Computed values

Cs3 H5 Zn1 (I4/mcm) was studied in DFT (r2SCAN), where its vibrational free energy F_vib at T = 50 K equals 86 meV atom⁻¹, its vibrational free energy F_vib at T = 100 K equals 80 meV atom⁻¹, its vibrational free energy F_vib at T = 200 K equals 60 meV atom⁻¹, its vibrational free energy F_vib at T = 298 K equals 33 meV atom⁻¹, its vibrational free energy F_vib at T = 600 K equals -81 meV atom⁻¹ and its vibrational free energy F_vib at T = 1000 K equals -284 meV atom⁻¹.

orthorhombic SrRuO3 was studied in DFT (r2SCAN), where its calculated VBM-to-CBM gap of the insulating spin channel equals 0.84 eV.